Simulation summary

When WReSSe3 [Pmn21] is calculated with HSE03+SOC, the theoretical energy band gap is 0.0 eV.

When ZrSc2Pt3Zn3 [Amm2, no. 38] is calculated with HSE06 hybrid DFT, the theoretical energy band gap is 0.0 eV.

When a sheet of ZnMoO4 [C2/c, no. 15] (1L) is calculated with HSE06 hybrid DFT, the theoretical energy band gap is 4.5 eV. In the lab, bulk ZnMoO4 (wolframite, P2/c) shows a band gap of 3.22 eV.

When Ag5Cu4 [Fmm2, no. 42] is calculated with GGA-PBEsol, the theoretical energy band gap is 0.0 eV.

We ran HSE06 hybrid DFT on the V5Ge(010) surface [Cmmm, no. 65] (film thickness 12.2 Å) and found that its theoretical energy band gap is 0.0 eV.

When the Hf2TaIr(110) surface [P4/mmm, no. 123] (film thickness 6.9 Å) is calculated with r2SCAN meta-GGA, the theoretical energy band gap is 0.0 eV.

When ordered TaRuGa0.5Al0.5 [Amm2, no. 38] is calculated with GGA-PBEsol (remark: doubtful: it relaxed to a cell whose proportions differ from the given one's by over 8%), the theoretical energy band gap is 0.0 eV.

We ran r2SCAN meta-GGA on the YNiAl3(001) surface [Pnma, no. 62] (film thickness 10.6 Å) and found that its theoretical energy band gap is 0.0 eV.

When the TaSnSe2(11-20) surface [P6_3/mmc, no. 194] (film thickness 6.8 Å) is calculated with GGA-PBEsol, the theoretical energy band gap is 0.0 eV.

When Zn2MnNbO6 [P1, no. 1] is calculated with TM, the theoretical energy band gap is 0.7 eV.

We ran AM05 on the Au2Zn3(100) surface [Fdd2, no. 43] (film thickness 6.9 Å) and found that its theoretical energy band gap is 0.0 eV.

We ran HSEsol on HgS [Pmn2_1, no. 31] and found that its theoretical energy band gap is 1.3 eV. When HgS (cinnabar (alpha), P3121) is measured, the band gap is 2.1 eV (direct).

When ScPdCu2Ni2 [Imm2, no. 44] is calculated with HSE06 hybrid DFT, the theoretical energy band gap is 0.0 eV.

When a sheet of BiTe2 [C2/m, no. 12] (3 layers thick) is calculated with rVV10, the theoretical energy band gap is 0.4 eV.

When In2MnZr2S6 [C2/m, no. 12] is calculated with HISS (remark: not the ground state), the theoretical energy band gap is 1.4 eV.

When the Sc8C2N3(110) surface [C2/m, no. 12] (film thickness 11.0 Å) is calculated with r2SCAN meta-GGA, the theoretical energy band gap is 0.0 eV.

We ran r2SCAN meta-GGA on a (100) film of ordered Hg0.5Zn0.5Se (thickness ≈ 11 Å, indexed as {10-10} in the underlying hexagonal cell, S substituted for the outermost Se) and found that its theoretical energy band gap is 1.3 eV.

When Cs2Sr2STe2 [C2/m] is calculated with DFT-LDA, the theoretical energy band gap is 2.1 eV.

When Ba2GaSe [Cmcm, no. 63] is calculated with HSE06 hybrid DFT, the theoretical energy band gap is 0.0 eV.

We ran GGA-PBEsol on the (100) surface of Nb5V [C2/m] (9.7 Å film) and found that its theoretical energy band gap is 0.0 eV.

We ran GGA-PBEsol on the (110) surface of Au3In2Bi2 [C2/m] (12.2 Å film) and found that its theoretical energy band gap is 0.0 eV.

When the TaW5(100) surface [C2/m, no. 12] (film thickness 4.8 Å) is calculated with HSE06 hybrid DFT, the theoretical energy band gap is 0.0 eV.

We ran HSE06 hybrid DFT on the (100) surface of FeCoPt2 [I4/mmm] (9.4 Å film) and found that its theoretical energy band gap is 0.0 eV.

We ran HSE06 hybrid DFT on CsGaBr4 [Pnma] and found that its theoretical energy band gap is 4.8 eV.